Computed values

triclinic C14H15NO2 (No. 2); r2SCAN+rVV10; effective mass of electrons: 3.20 m_e
RhSbSe4 (C2/m); r2SCAN+rVV10; effective mass of electrons: 1.80 m_e
monoclinic CoPdBr4 (No. 15); r2SCAN+U+rVV10; effective mass of electrons: 1.40 m_e
triclinic C17H17FO2 (No. 2); r2SCAN+rVV10; effective mass of electrons: 5.70 m_e
monoclinic Sr4CrMoO8 (No. 12); r2SCAN+U; effective mass of electrons: 3.30 m_e
monoclinic Sr2GeCl6 (No. 14); r2SCAN+rVV10; effective mass of electrons: 1.90 m_e
Ti2FePtSb2 (I-42d); r2SCAN meta-GGA; effective mass of electrons: 0.80 m_e
monoclinic BaSr(CN2)Cl2 (No. 8); r2SCAN meta-GGA; effective mass of electrons: 0.51 m_e
monoclinic SnTaNbO6 (No. 8); r2SCAN meta-GGA; effective mass of electrons: 1.20 m_e
orthorhombic H4N2SO2 (No. 43); r2SCAN+rVV10; effective mass of electrons: 0.53 m_e
C13H11Cl2N3O3 (P21); r2SCAN+rVV10; effective mass of electrons: 8.10 m_e
orthorhombic Ba2ScInTe5 (No. 36); r2SCAN+rVV10; effective mass of electrons: 0.39 m_e
Rb3Sm3ZrSe8 (R-3m); r2SCAN+rVV10; effective mass of electrons: 0.69 m_e
triclinic As2P (No. 1); r2SCAN meta-GGA; effective mass of electrons: 0.28 m_e
monoclinic CsCoScCl6 (No. 5); r2SCAN+U+rVV10; effective mass of electrons: 24.00 m_e
ScOCl (Pmmn); r2SCAN+rVV10; effective mass of electrons: 2.00 m_e